Computed values

MgZn4Se2STe2 in Cm was studied in r2SCAN+D3(BJ) (remark: doubtful: it includes the strain energy of another functional's geometry), where its mixing enthalpy with respect to Cm MgZn4Se3Te2 and Cm MgZn4S3Te2 equals 2.196 meV atom⁻¹.